Simulation summary

Task: estimate the r²SCAN+rVV10 result for bis(ethylcyclopentadienyl)ruthenium adsorbed on a full inhibitor layer of methanesulfonic acid (bound by MeSO3H → CH3SO3* + ½ H2; 5.6 per nm²) on clean TiN(100) surface (1.78 nm² supercell).
Answer: shortest distance from the molecule's H to an inhibitor's O 2.30 Å, height of the precursor's Ru above the undisturbed layer's top heavy atom 3.9 Å and net Bader charge of the adsorbed molecule 0.02 e

Q: What does r²SCAN+rVV10 give for Mo(C6H6)2 adsorbed on a full inhibitor layer of acetylacetone (enol) (bound by Hacac + NH2* → C5H7O2* + NH3; 3.4 per nm²) on amorphous Si₃N₄ film surface with NH₂ and NH site densities of 4.3 and 4.3 nm⁻², respectively (1.16 nm² supercell) (remark: one patch of a glass that a learned potential made; the slab has a lower form)?
A: The shortest distance from the molecule's H to an inhibitor's O is 2.44 Å, the height of the precursor's Mo above the undisturbed layer's top heavy atom is 2.6 Å and the net Bader charge of the adsorbed molecule is 0.02 e.

Task: estimate the r²SCAN+rVV10 result for bis(ethylcyclopentadienyl)ruthenium adsorbed on a full inhibitor layer of phenol (bound by phenol → C6H5O* + ½ H2; 2.5 per nm²) on clean Ru(0001) (1.57 nm² supercell).
Answer: shortest distance from the molecule's H to an inhibitor's O 2.24 Å, height of the precursor's Ru above the undisturbed layer's top heavy atom 3.8 Å and net Bader charge of the adsorbed molecule 0.00 e

Q: What does r²SCAN+rVV10 give for dicarbonyl(methylcyclopentadienyl)(nitrosyl)molybdenum adsorbed on a full inhibitor layer of acetic acid (bound by AcOH + OH* → C2H3O2* + H2O; 3.4 per nm²) on a-SiO₂ with a surface OH coverage of 4.1 per nm² (1.45 nm² supercell) (remark: one patch of a glass that a learned potential made; the slab has a lower form)?
A: The shortest distance from the molecule's H to an inhibitor's O is 2.50 Å, the height of the precursor's Mo above the undisturbed layer's top heavy atom is 0.1 Å and the net Bader charge of the adsorbed molecule is 0.00 e.